* In substituting for Hf near the a-HfO<sub>2</sub>/a-InGa<sub>3</sub>Zn<sub>2</sub>O<sub>8</sub> interface, 1.4 Å into the amorphous HfO2 from interface 2, at a site bonded to 6 O: TASK (remark: one site in one model; a metastable level in HSE06; the glass itself may hold the carrier; the same calculation in HSE06 missed its lab check) ε(0/-1) − E<sub>VBM</sub>, a-InGa<sub>3</sub>Zn<sub>2</sub>O<sub>8</sub> 0.05 eV